Compound	Space group	Functional	Shear modulus [GPa]	Young's modulus [GPa]
HfSnO4	Pmmm	r2SCAN	103	266
La3GdW6O23S	P1	r2SCAN	28	73